## Ba8SrCa3W4O24 (space group P-1)
DFT-r2SCAN results
D_calc: 6.68 g/cm3

## C5H9N2O8Sm (space group C2221)
r2SCAN+rVV10 results
D_calc: 2.35 g/cm3

## B2MnO6Sr2 (space group R-3m, No. 166)
r2SCAN+U results
D_calc: 4.41 g/cm3

## Co8HfMg3 (space group P3m1, No. 156)
DFT-r2SCAN results
D_calc: 7.54 g/cm3

## InSb5V3 (space group P6/mmm, No. 191)
r2SCAN+rVV10 results
remark: elastically unstable
D_calc: 6.68 g/cm3

## Zn2MnV3O8 (space group C2/m)
r2SCAN+U results
D_calc: 5.18 g/cm3

## Ag2F6Y (space group Immm, No. 71)
DFT-r2SCAN results
D_calc: 5.60 g/cm3

## Bi9Si6O26 (space group P1)
DFT-r2SCAN results
D_calc: 7.03 g/cm3

## La2Pd5Sn2 (space group P4/mmm, No. 123)
DFT-r2SCAN results
D_calc: 9.09 g/cm3

## Ba3TeO6 (space group Fm-3m)
DFT-r2SCAN results
remark: elastically unstable
D_calc: 6.12 g/cm3

## Ce5Si3 (space group P63/mcm, No. 193)
DFT-r2SCAN results
D_calc: 5.95 g/cm3
lab value: Ce5Si3 (I4/mcm): density = 6.079 g/cm³ (X-ray)

## AuFe2O (space group Ima2, No. 46)
DFT-r2SCAN results
D_calc: 10.1 g/cm3

## K2Ca2(SO4)3 (space group P213)
DFT-r2SCAN results
D_calc: 2.58 g/cm3
lab value: density = 2.615 g/cm³ (calcium langbeinite, cubic, high-temperature phase, above 184 C, X-ray)

## BS4ScSr (space group P21/m, No. 11)
DFT-r2SCAN results
D_calc: 3.23 g/cm3

## As4CuLa2Pd3 (space group P-4m2, No. 115)
DFT-r2SCAN results
D_calc: 8.19 g/cm3

## S6SnTe2 (space group C2/m, No. 12)
r2SCAN+rVV10 results
D_calc: 4.29 g/cm3

## Au2Ba8Mg (space group C2/m, No. 12)
DFT-r2SCAN results
remark: elastically unstable
D_calc: 4.89 g/cm3

## beta-BaCu4S3
DFT-r2SCAN results
D_calc: 5.64 g/cm3

## Fe4Ni5 (space group I4/mmm, No. 139)
DFT-r2SCAN results
D_calc: 8.52 g/cm3

## AsFeGeO (space group Pmc21, No. 26)
DFT-r2SCAN results
D_calc: 5.39 g/cm3

## CrMnO6Sr2 (space group Fm-3m, No. 225)
r2SCAN+U results
D_calc: 5.68 g/cm3

## GaMnRh (space group P63/mmc, No. 194)
DFT-r2SCAN results
D_calc: 8.88 g/cm3

## Ge13Rh4Y3 (space group Pm-3n, No. 223)
DFT-r2SCAN results
D_calc: 7.48 g/cm3

## CuMn5O24P6 (space group P1, No. 1)
r2SCAN+U results
D_calc: 3.53 g/cm3